Simulation summary

Formula	Case	Method	Remark	Result
MoCl$_{5}$ adsorbate on a hydroxylated TiO$_{2}$(001) anatase surface with a terminal OH coverage of 4.7 per nm²	coverage 0.78 per nm², intact	ωB97M-V//r2SCAN+rVV10	not checked against measurements; the real surface's reconstruction is left out	adsorption energy (negative if bound) -1.38 eV
rutile-structured TiO$_{2}$	(100) film clamped to the lattice of RhO2, space group Pnn2	HSE06 on r2SCAN+rVV10 geometries	not checked against measurements	theoretical band gap 3.55 eV